Relaxed structures from a DFT study of these cases:
- C on O's site with added H near the interface of amorphous Al2O3 on amorphous In3GaZn2O8
- C on O's site near the interface of amorphous Al2O3 on amorphous In3GaZn2O8

They can include metastable forms and reference structures, such as a clean host or a free molecule. Learned potentials proposed many of the starting structures, and made any amorphous part.

A periodic cell (Al52CGa10HIn30O157Zn20, charge +2, net moment 1 μB), relaxed in r2SCAN:
271
Lattice="11 0 0 0 11 0 0 0 26.1985" pbc="T T T"
O 0.322 10.069 0.215
O 7.531 9.469 0.27
In 8.253 3.496 0.395
In 2.553 3.733 0.642
O 5.548 7.157 0.648
Zn 6.897 0.225 0.8
Zn 3.585 0.323 0.756
O 9.235 5.157 1.023
Ga 5.739 5.265 1.049
In 3.462 7.43 1.092
In 9.388 9.096 1.095
O 5.981 3.185 1.162
O 1.311 7.727 1.173
O 3.861 5.197 1.422
In 0.088 6.026 1.414
Zn 0.05 2.412 1.612
O 9.185 2.212 1.723
O 3.277 9.658 1.728
O 3.307 2.011 1.926
Zn 1.341 9.704 1.94
O 1.049 3.954 2.279
O 9.451 7.476 2.435
O 5.846 0.084 2.455
O 0.866 0.775 2.564
O 8.867 10.492 2.613
Zn 8.472 5.705 2.714
In 5.344 2.106 2.789
O 6.536 5.606 2.773
O 3.947 7.239 3.157
Zn 4.138 5.167 3.408
Ga 10.347 0.09 3.508
Ga 2.352 1.498 3.465
Zn 8.888 2.694 3.542
In 4.327 9.427 3.527
O 0.252 9.42 3.638
O 0.572 6.488 3.657
O 7.177 1.927 3.944
O 9.454 4.474 4.024
Ga 10.215 7.729 4.141
O 4.713 3.502 4.229
O 6.179 8.893 4.219
In 7.291 10.663 4.152
O 3.508 0.292 4.296
In 0.652 4.398 4.313
Zn 2.331 7.093 4.276
In 6.451 6.861 4.559
O 10.058 1.469 4.651
O 2.652 5.259 4.824
O 1.781 2.524 4.896
O 8.579 7.098 5.046
O 3.017 8.658 5.232
Zn 1.276 9.486 5.283
In 6.355 2.821 5.627
O 8.838 10.113 5.632
O 6.878 4.926 5.679
Zn 4.327 0.397 6.032
O 6.356 0.439 6.002
O 10.913 8.089 5.955
In 3.186 3.804 6.103
In 8.97 4.957 6.054
O 5.253 6.914 6.294
O 0.111 4.696 6.355
In 9.19 0.98 6.511
Zn 1.221 1.501 6.509
O 4.538 2.287 6.575
O 8.184 2.891 6.78
O 1.335 10.566 6.833
In 8.897 8.356 6.871
Zn 0.415 6.457 7.005
In 3.923 8.188 7.117
Zn 5.905 5.429 7.301
O 10.713 1.69 7.66
O 2.152 2.798 7.735
O 9.388 6.368 7.658
O 4.323 10.244 7.663
O 1.849 7.571 7.837
O 4.209 4.667 8.036
O 7.19 8.696 8.039
Ga 0.936 9.246 8.022
In 6.457 10.699 8
O 8.357 0.53 8.444
In 4.061 2.519 8.604
O 10.219 9.084 8.736
O 5.936 1.651 8.942
In 7.778 2.748 8.861
O 6.846 4.77 8.93
In 0.358 3.08 9
Zn 8.643 5.581 9.256
O 4.355 7.911 9.271
O 9.47 3.83 9.709
O 1.852 9.543 9.665
Zn 2.335 7.36 9.779
In 3.947 10.024 9.858
O 3.087 1.047 10.048
In 4.845 5.202 9.999
In 6.583 8.143 9.953
Zn 1.286 0.264 10.12
In 9.273 0.121 10.233
O 6.036 10.182 10.21
Ga 10.173 8.049 10.308
O 1.762 3.776 10.389
O 8.531 7.182 10.42
O 10.914 1.391 10.503
O 4.578 3.237 10.649
O 0.553 6.905 10.608
Zn 5.972 1.598 10.921
O 7.96 1.697 10.893
O 3.193 6.172 11.148
Ga 2.922 2.554 11.173
O 6.021 6.461 11.153
O 9.879 9.526 11.487
In 1.326 5.323 11.839
In 9.212 2.981 11.894
O 3.711 9.514 11.972
Zn 7.89 6.422 12.165
In 4.497 7.435 12.296
O 10.879 3.935 12.495
O 7.963 4.565 12.59
O 5.34 1.203 12.664
O 6.24 8.549 12.664
Zn 5.531 10.322 12.774
C 2.661 2.563 13.093
O 2.719 3.904 13.197
O 10.021 1.385 13.279
Ga 9.899 9.025 13.295
O 8.692 7.623 13.492
Ga 0.816 1.597 13.592
In 2.453 9.385 13.61
O 0.592 8.417 13.74
H 3.257 2.012 13.825
O 0.861 5.713 13.97
O 3.413 7.475 14.004
O 5.665 3.907 14.14
Ga 5.914 2.054 14.177
Al 10.898 4.286 14.22
Al 7.517 4.266 14.279
O 1.475 0.07 14.391
O 7.714 2.453 14.435
Zn 3.926 4.543 14.547
In 7.103 8.521 14.593
O 6.326 10.477 14.659
O 9.406 9.976 14.822
O 0.758 2.916 14.875
O 9.366 4.579 15.011
Al 0.704 7.12 14.952
In 9.143 1.12 15.243
O 7.218 5.756 15.341
O 3.032 9.398 15.66
O 5.227 1.618 15.895
O 10.174 7.287 15.863
Al 3.619 7.667 15.88
O 4.035 5.826 15.984
Al 8.906 6.032 15.98
O 5.595 7.735 15.954
O 1.891 6.908 16.197
Al 1.83 10.581 16.19
Al 6.115 0.097 16.281
O 2.989 3.579 16.285
Al 9.749 9.001 16.314
Al 5.755 5.921 16.445
Al 1.161 2.677 16.624
O 8.061 8.487 16.615
Al 2.313 5.231 16.732
O 7.795 0.438 16.785
O 2.042 1.177 16.831
O 10.326 2.079 16.789
O 0.294 9.781 16.867
Al 4.517 2.897 16.965
O 0.591 4.387 17.045
O 5.717 4.215 17.21
O 5.466 9.89 17.388
Al 9.717 3.619 17.455
O 8.831 5.196 17.535
Al 6.519 8.336 17.504
O 7.994 2.918 17.869
O 3.814 7.801 17.861
O 6.588 6.463 17.986
Al 7.221 4.487 18.149
O 2.584 10.299 18.177
Al 7.882 1.253 18.358
O 4.176 2.055 18.444
Al 4.071 9.449 18.367
O 2.504 5.351 18.471
Al 0.819 9.672 18.627
Al 2.511 1.149 18.703
O 1.389 2.621 18.723
Al 2.677 7.015 18.966
Al 1.062 4.428 19.12
O 1.294 8.057 19.142
O 6.433 0.643 19.172
O 10.174 3.545 19.22
O 10.12 9.15 19.216
O 6.795 8.61 19.252
O 9.297 0.915 19.37
O 0.785 0.259 19.519
Al 10.849 1.884 19.523
O 10.993 5.813 19.458
Al 7.176 6.879 19.717
O 7.466 4.81 19.89
Al 10.633 7.504 19.909
Al 5.04 1.6 19.97
Al 9.392 5.107 19.994
O 8.886 6.883 20.056
O 4.496 9.416 20.15
Al 6.343 10.053 20.312
Al 9.438 10.379 20.256
O 3.314 0.936 20.395
O 3.387 6.835 20.561
O 1.804 4.341 20.895
O 5.888 6.455 20.885
O 5.876 2.898 20.957
O 7.94 10.256 21.083
O 0.426 1.939 21.247
Al 6.091 4.699 21.336
Al 4.78 7.823 21.316
O 5.531 0.43 21.395
Al 0.93 0.225 21.451
O 2.056 9.862 21.541
Al 3.76 10.545 21.487
Al 2.902 5.536 21.647
O 0.121 7.482 21.622
O 9.797 4.681 21.656
O 10.394 10.422 21.715
O 6.121 8.849 21.978
Al 1.34 3.125 22.094
O 4.322 4.619 22.214
Al 6.465 1.745 22.294
Al 1.669 8.191 22.396
Al 0.072 5.798 22.543
O 3.583 8.294 22.606
O 8.132 2.306 22.69
Al 7.525 9.601 22.668
O 7.145 4.879 22.838
O 1.844 6.334 22.809
O 2.734 2.44 23.004
Al 8.776 4.097 22.986
O 0.608 4.071 23.337
O 3.948 10.94 23.301
O 0.979 0.45 23.421
Al 10.417 10.014 23.418
Al 4.105 3.435 23.522
O 8.945 8.913 23.474
O 7.005 0.101 23.59
O 5.554 2.423 23.69
O 9.799 5.913 23.8
Al 2.613 0.885 23.881
O 0.71 8.832 23.869
O 4.956 6.434 24.119
Al 8.474 1.466 24.249
Al 4.093 7.905 24.229
Al 6.51 5.768 24.253
Al 9.201 7.399 24.434
Al 5.375 10.8 24.352
O 9.796 0.322 24.563
O 9.304 3.372 24.607
O 5.334 9.1 24.837
O 7.507 7.124 24.858
Al 0.033 3.864 24.966
O 3.975 3.39 25.307
Al 0.489 0.61 25.358
O 2.764 8.037 25.359
O 2.309 0.623 25.557
Al 5.657 2.593 25.594
O 6.564 4.599 25.587
Al 0.974 8.412 25.629
O 7.425 1.778 25.662
O 5.156 0.765 25.836
O 10.222 7.77 25.821
Al 6.5 8.212 25.844
O 0.425 2.337 25.859
O 0.997 4.952 25.98

A periodic cell (Al52CGa10HIn30O157Zn20, charge +3), relaxed in r2SCAN:
271
Lattice="11 0 0 0 11 0 0 0 26.1985" pbc="T T T"
O 0.327 10.046 0.249
O 7.568 9.448 0.318
In 8.286 3.421 0.484
In 2.591 3.741 0.668
O 5.604 7.154 0.699
Zn 6.879 0.185 0.828
Zn 3.593 0.331 0.764
O 9.264 5.086 1.106
Ga 5.79 5.257 1.07
In 3.515 7.441 1.109
In 9.426 9.106 1.148
O 6.03 3.154 1.213
O 1.361 7.705 1.19
O 3.907 5.205 1.436
In 0.106 6.018 1.398
Zn 0.097 2.385 1.653
O 3.309 9.667 1.758
O 3.357 2.004 1.938
O 9.239 2.187 1.861
Zn 1.371 9.698 1.956
O 1.101 3.938 2.29
O 9.491 7.44 2.431
O 5.902 0.07 2.522
O 0.898 0.758 2.65
O 6.578 5.589 2.819
Zn 8.518 5.662 2.787
O 8.936 10.463 2.755
In 5.396 2.093 2.858
O 4.038 7.255 3.188
Zn 4.188 5.17 3.405
Ga 2.412 1.498 3.474
In 4.41 9.487 3.529
O 0.289 9.377 3.631
Ga 10.414 0.07 3.659
Zn 9.021 2.606 3.708
O 0.618 6.461 3.676
O 7.249 1.908 4.006
O 9.567 4.425 4.139
Ga 10.245 7.695 4.126
O 3.64 0.372 4.33
O 4.761 3.519 4.259
In 0.736 4.397 4.333
Zn 2.396 7.109 4.267
In 7.375 10.684 4.276
O 6.211 8.947 4.354
In 6.434 6.88 4.556
O 2.673 5.28 4.84
O 10.197 1.403 4.913
O 1.832 2.554 4.877
O 8.567 7.059 5.013
O 3.07 8.703 5.226
Zn 1.31 9.423 5.265
In 6.519 2.728 5.752
O 6.902 4.828 5.764
O 8.913 10.147 5.768
O 10.915 8.042 5.908
In 3.362 3.793 6.009
Zn 4.457 0.425 6.074
In 8.964 4.945 6.096
O 6.495 0.491 6.165
O 5.266 6.889 6.299
Zn 1.284 1.501 6.483
O 4.66 2.308 6.649
O 0.142 4.634 6.593
O 1.078 10.6 6.731
In 9.432 0.838 6.88
O 8.418 2.804 6.883
In 8.853 8.343 6.856
Zn 0.4 6.504 7.019
In 3.995 8.258 7.105
Zn 5.884 5.405 7.332
O 2.197 2.869 7.565
O 9.343 6.38 7.617
O 4.345 10.323 7.679
O 1.858 7.601 7.772
Ga 0.88 9.222 7.946
O 4.164 4.705 8.029
O 7.105 8.792 7.953
O 10.987 1.566 8.198
In 6.538 10.831 8.21
In 0.408 3.629 8.518
In 4.03 2.564 8.641
O 10.168 8.986 8.57
O 8.514 0.603 8.872
In 7.808 2.791 8.914
O 6.819 4.756 8.95
O 5.947 1.743 9.065
Zn 8.497 5.736 9.218
O 4.239 8.031 9.244
Zn 1.055 0.554 9.49
O 9.527 4.034 9.576
O 1.713 9.701 9.553
Zn 2.224 7.481 9.734
In 6.447 8.188 9.803
In 3.799 10.152 9.838
O 2.941 1.151 9.875
In 4.645 5.209 10.011
O 1.563 3.928 10.242
Ga 10.058 8.208 10.25
O 5.907 10.182 10.281
O 8.415 7.322 10.369
O 0.425 7.02 10.544
O 4.309 3.281 10.678
In 9.32 0.559 10.991
Zn 5.829 1.993 11.037
O 7.902 2.148 11.035
O 5.886 6.528 10.985
Ga 2.341 2.467 11.103
O 3.054 6.293 11.091
O 0.597 1.254 11.325
O 9.831 9.589 11.53
In 9.082 3.71 11.678
In 1.179 5.448 11.772
O 3.685 9.543 11.967
In 4.454 7.537 12.147
Zn 7.653 6.794 12.162
O 10.847 3.951 12.509
O 7.708 4.909 12.549
O 5.316 1.244 12.69
O 6.261 8.485 12.671
Zn 5.622 10.351 12.672
C 2.804 2.953 12.989
O 9.646 1.043 13.112
O 2.867 4.197 13.053
Ga 0.473 1.233 13.239
Ga 9.903 9.041 13.332
O 8.692 7.672 13.549
In 2.413 9.32 13.55
O 0.586 8.339 13.71
H 3.246 2.364 13.8
O 0.887 5.692 13.896
O 3.58 7.238 13.978
O 5.594 4.051 14.095
Ga 5.802 2.193 14.175
Al 7.462 4.367 14.226
Zn 4.088 5.232 14.199
Al 10.999 4.221 14.342
O 1.384 10.981 14.269
O 0.889 2.627 14.396
O 7.607 2.56 14.43
In 7.076 8.493 14.648
O 6.326 10.445 14.618
O 9.317 4.602 14.797
Al 0.665 7.053 14.938
O 9.436 9.956 14.882
In 8.924 1.063 15.144
O 7.203 5.783 15.367
O 2.999 9.335 15.564
O 5.171 1.605 15.848
Al 8.927 5.944 15.915
O 10.156 7.236 15.876
Al 3.616 7.626 15.922
O 5.572 7.702 15.996
O 4.028 5.773 16.068
O 1.904 6.881 16.129
Al 1.761 10.518 16.1
Al 6.033 0.071 16.23
Al 1.213 2.601 16.22
O 2.937 3.466 16.233
O 0.592 4.351 16.279
Al 9.738 8.95 16.346
O 10.295 2.111 16.474
Al 5.752 5.878 16.489
Al 2.294 5.138 16.581
O 8.042 8.508 16.653
O 7.702 0.416 16.762
O 1.94 1.108 16.775
Al 4.473 2.887 16.92
O 0.302 9.7 16.863
O 5.716 4.165 17.215
Al 9.614 3.448 17.402
O 8.834 5.065 17.445
O 5.426 9.865 17.376
Al 6.51 8.319 17.523
O 7.955 2.823 17.885
O 3.777 7.773 17.863
O 6.607 6.415 18.005
Al 7.218 4.425 18.147
O 2.579 10.275 18.152
Al 7.832 1.16 18.361
O 4.163 2.013 18.407
O 2.36 5.271 18.351
Al 4.051 9.417 18.386
Al 2.489 1.136 18.645
Al 0.834 9.625 18.614
O 1.375 2.611 18.731
Al 2.642 6.919 18.919
O 10.175 3.483 19.129
O 1.29 7.995 19.128
O 6.404 0.576 19.197
O 10.13 9.099 19.215
O 9.306 0.856 19.316
Al 1.135 4.337 19.282
O 6.778 8.568 19.271
O 0.786 0.216 19.516
Al 10.864 1.836 19.523
O 0.027 5.716 19.491
Al 7.189 6.832 19.715
O 7.491 4.748 19.884
Al 10.65 7.443 19.9
Al 5.018 1.569 19.962
Al 9.401 5.035 19.984
O 8.911 6.815 20.006
O 4.484 9.373 20.162
Al 9.447 10.333 20.248
Al 6.336 10.012 20.338
O 3.301 0.905 20.377
O 3.396 6.734 20.508
O 5.907 6.409 20.891
O 5.868 2.861 20.964
O 1.874 4.27 20.955
O 7.948 10.226 21.085
O 0.435 1.907 21.248
Al 4.782 7.778 21.285
Al 0.944 0.183 21.441
O 5.514 0.4 21.413
Al 6.105 4.657 21.358
Al 3.765 10.529 21.485
O 0.125 7.437 21.62
O 2.071 9.82 21.558
O 9.81 4.619 21.651
Al 2.938 5.511 21.694
O 10.404 10.388 21.711
O 6.124 8.815 21.974
Al 1.358 3.056 22.147
Al 6.469 1.709 22.304
O 4.351 4.593 22.265
Al 1.669 8.148 22.408
Al 0.07 5.755 22.548
O 3.59 8.187 22.596
O 8.139 2.276 22.706
Al 7.533 9.565 22.674
O 1.835 6.287 22.821
O 7.16 4.847 22.858
O 2.76 2.394 23.046
Al 8.79 4.064 23.008
O 3.951 10.875 23.319
O 0.984 0.421 23.421
O 0.601 4.018 23.358
Al 10.427 9.988 23.418
O 8.956 8.882 23.484
O 7.018 0.07 23.597
Al 4.13 3.395 23.561
O 5.576 2.38 23.719
O 9.796 5.879 23.796
Al 2.62 0.826 23.897
O 0.717 8.8 23.882
O 4.981 6.398 24.195
Al 4.125 7.876 24.234
Al 8.485 1.442 24.269
Al 6.539 5.73 24.287
Al 5.391 10.774 24.363
Al 9.229 7.371 24.454
O 9.806 0.289 24.573
O 9.304 3.338 24.64
O 5.376 9.069 24.845
O 7.54 7.089 24.888
Al 0.036 3.814 24.993
O 4.009 3.363 25.346
Al 0.485 0.58 25.375
O 2.799 8.04 25.37
O 2.305 0.582 25.572
Al 5.693 2.574 25.631
O 6.599 4.559 25.624
Al 1.001 8.388 25.645
O 7.457 1.735 25.708
O 5.178 0.733 25.857
O 0.409 2.293 25.896
O 10.252 7.734 25.851
Al 6.543 8.191 25.864
O 1.008 4.916 25.985

A periodic cell (Al52CGa10HIn30O157Zn20, charge +3), relaxed in r2SCAN:
271
Lattice="11 0 0 0 11 0 0 0 26.1985" pbc="T T T"
O 0.313 10.055 0.234
O 7.554 9.465 0.287
In 8.259 3.46 0.461
Zn 3.566 0.354 0.749
In 2.588 3.768 0.65
O 5.588 7.176 0.674
Zn 6.877 0.202 0.814
O 9.263 5.107 1.097
Ga 5.776 5.284 1.052
In 3.504 7.468 1.097
In 9.412 9.11 1.108
O 6.01 3.17 1.185
O 1.347 7.72 1.166
O 3.896 5.23 1.428
In 0.109 6.027 1.388
Zn 0.086 2.438 1.625
O 3.292 9.69 1.745
O 9.23 2.221 1.818
O 3.33 2.036 1.921
Zn 1.357 9.7 1.943
O 1.095 3.98 2.286
O 9.492 7.462 2.411
O 5.88 0.101 2.499
O 0.887 0.805 2.61
O 8.912 10.485 2.696
In 5.368 2.119 2.832
O 6.566 5.616 2.797
Zn 8.504 5.704 2.764
O 4.018 7.285 3.179
Zn 4.181 5.204 3.4
Ga 2.378 1.547 3.467
In 4.383 9.521 3.527
Ga 10.394 0.106 3.58
O 0.277 9.418 3.613
Zn 8.996 2.669 3.655
O 0.625 6.499 3.662
O 7.232 1.956 3.964
O 9.572 4.469 4.134
Ga 10.236 7.725 4.111
O 4.74 3.541 4.249
In 7.355 10.718 4.23
O 3.603 0.416 4.307
In 0.734 4.449 4.34
Zn 2.393 7.155 4.283
O 6.203 8.975 4.298
In 6.435 6.924 4.537
O 10.149 1.446 4.81
O 2.678 5.321 4.849
O 1.821 2.6 4.899
O 8.561 7.104 5.002
O 3.064 8.754 5.239
Zn 1.279 9.446 5.277
In 6.481 2.789 5.692
O 6.889 4.899 5.71
O 8.866 10.182 5.749
O 10.905 8.068 5.879
In 3.342 3.847 6.04
Zn 4.39 0.499 6.057
O 6.41 0.511 6.077
In 8.965 5.003 6.08
O 5.267 6.988 6.294
Zn 1.292 1.568 6.505
O 0.184 4.713 6.635
O 4.652 2.372 6.658
O 1.048 10.659 6.703
In 9.43 0.922 6.762
O 8.369 2.877 6.832
In 8.872 8.4 6.874
Zn 0.411 6.599 7.049
In 3.999 8.34 7.142
Zn 5.872 5.468 7.262
O 9.34 6.42 7.601
O 2.232 2.913 7.658
O 4.294 10.421 7.711
O 1.88 7.735 7.819
O 10.963 1.706 8.026
O 4.18 4.774 8.043
Ga 0.93 9.388 8.034
O 7.142 8.805 8.053
In 6.472 10.829 8.105
In 0.425 3.698 8.581
O 10.236 8.947 8.587
O 8.421 0.616 8.665
In 4.061 2.623 8.676
In 7.786 2.805 8.865
O 6.828 4.799 8.892
O 5.929 1.752 9.037
Zn 8.496 5.77 9.19
O 4.293 8.12 9.296
Zn 1.096 0.885 9.536
O 9.505 4.074 9.588
O 1.736 10.031 9.556
Zn 2.356 7.412 9.713
In 4.887 5.346 9.947
In 3.803 10.257 9.933
In 6.561 8.305 9.985
O 2.935 1.414 10.214
Ga 10.174 8.122 10.265
O 5.961 10.309 10.28
O 1.483 3.973 10.415
O 8.514 7.264 10.402
O 0.603 7.016 10.606
In 9.046 0.311 10.684
O 4.577 3.434 10.678
O 10.778 1.468 10.809
Zn 5.897 1.886 11.044
O 7.88 2.088 10.98
O 3.235 6.273 11.057
O 6.047 6.573 11.103
Ga 2.865 2.998 11.299
O 9.794 9.525 11.4
In 9.153 3.604 11.618
In 1.443 5.498 11.934
O 3.673 9.597 11.993
Zn 7.867 6.707 12.232
In 4.504 7.521 12.245
Ga 0.18 1.475 12.607
O 5.291 1.242 12.719
O 6.252 8.586 12.672
Zn 5.532 10.363 12.749
O 8.035 4.86 12.767
O 2.7 3.929 12.863
O 10.577 3.236 12.978
O 9.753 0.392 13.178
Ga 9.896 9.384 13.341
O 8.749 7.854 13.489
In 2.394 9.374 13.609
O 0.525 8.456 13.73
H 2.658 1.553 13.801
O 0.515 5.577 13.805
O 3.329 7.44 13.872
C 1.594 1.355 13.972
Ga 6.009 1.96 14.245
O 5.763 3.809 14.192
Zn 3.909 4.254 14.306
O 7.823 2.357 14.425
Al 7.61 4.197 14.384
O 1.444 0.06 14.558
Al 10.994 4.01 14.572
In 7.165 8.548 14.632
O 6.363 10.48 14.671
O 1.05 2.361 14.785
Al 0.604 7.025 14.815
O 9.33 9.827 15.125
In 9.149 0.929 15.266
O 9.347 4.355 15.356
O 7.25 5.671 15.412
O 3.088 9.326 15.62
Al 3.605 7.562 15.747
O 4.038 5.703 15.771
O 5.279 1.532 15.948
O 10.233 7.148 15.919
O 5.602 7.644 15.9
O 1.898 6.809 15.969
O 3.071 3.44 16.211
Al 8.823 6.104 16.188
Al 6.119 0.01 16.328
O 0.719 4.284 16.299
Al 1.918 10.445 16.315
Al 5.712 5.807 16.375
Al 2.366 5.136 16.515
Al 9.816 8.818 16.477
Al 1.293 2.544 16.594
O 10.361 2.036 16.697
O 8.128 8.089 16.706
O 7.787 0.326 16.846
O 2.147 1.057 16.904
O 0.378 9.644 16.916
Al 4.541 2.802 16.975
Al 9.546 3.545 17.233
O 5.67 4.152 17.22
O 5.487 9.751 17.38
Al 6.506 8.173 17.503
O 8.808 5.173 17.704
O 7.921 2.861 17.812
O 3.777 7.666 17.788
O 6.494 6.351 18.007
Al 7.145 4.442 18.18
O 2.622 10.173 18.202
O 2.36 5.261 18.29
Al 7.845 1.202 18.367
Al 4.091 9.291 18.35
O 4.181 2.012 18.488
O 1.403 2.632 18.593
Al 2.538 1.084 18.723
Al 0.859 9.595 18.663
Al 2.638 6.888 18.896
O 10.206 3.51 19.028
O 6.406 0.577 19.177
Al 1.097 4.355 19.221
O 1.288 7.965 19.154
O 6.775 8.517 19.249
O 10.121 9.104 19.191
O 9.295 0.881 19.339
O 0.817 0.243 19.449
Al 10.842 1.851 19.408
O 0.028 5.744 19.47
Al 7.159 6.796 19.73
O 7.427 4.729 19.915
Al 9.378 5.035 19.861
Al 10.618 7.44 19.902
Al 5.035 1.541 20.006
O 8.884 6.815 19.994
O 4.486 9.329 20.137
Al 9.425 10.341 20.23
Al 6.33 9.976 20.303
O 3.281 0.883 20.428
O 3.398 6.717 20.481
O 1.869 4.257 20.888
O 5.889 6.391 20.915
O 5.868 2.824 21
O 0.447 1.932 21.144
O 7.933 10.202 21.061
Al 4.775 7.756 21.281
Al 0.948 0.212 21.397
O 5.51 0.354 21.396
Al 6.096 4.631 21.361
O 2.036 9.803 21.506
Al 3.753 10.467 21.486
O 9.783 4.633 21.57
O 0.073 7.462 21.619
Al 2.923 5.492 21.651
O 10.403 10.415 21.668
O 6.115 8.794 21.965
Al 1.339 3.063 22.094
O 4.332 4.583 22.245
Al 6.479 1.661 22.327
Al 1.64 8.151 22.376
Al 0.03 5.759 22.482
O 3.57 8.213 22.57
O 8.143 2.28 22.694
Al 7.512 9.568 22.659
O 1.806 6.284 22.754
O 7.146 4.84 22.857
O 2.735 2.416 23.025
Al 8.791 4.09 22.959
O 0.562 4.019 23.302
O 3.928 10.876 23.303
O 0.974 0.449 23.357
Al 10.425 10.017 23.379
Al 4.12 3.392 23.541
O 8.954 8.908 23.459
O 6.98 0.076 23.561
O 5.558 2.366 23.716
O 9.761 5.878 23.744
Al 2.6 0.842 23.86
O 0.713 8.826 23.856
O 4.968 6.414 24.158
Al 4.109 7.89 24.21
Al 8.533 1.52 24.274
Al 6.528 5.75 24.264
Al 5.368 10.786 24.35
Al 9.22 7.383 24.411
O 9.813 0.314 24.551
O 9.301 3.349 24.615
O 5.353 9.082 24.827
O 7.528 7.116 24.853
Al 0.039 3.824 24.955
O 4 3.376 25.328
O 2.783 8.043 25.348
Al 0.476 0.59 25.37
O 2.29 0.579 25.535
Al 5.676 2.569 25.615
O 6.597 4.599 25.617
Al 0.988 8.399 25.617
O 7.45 1.755 25.685
O 5.163 0.74 25.85
O 10.244 7.738 25.81
Al 6.529 8.209 25.836
O 0.409 2.309 25.87
O 1.001 4.926 25.956
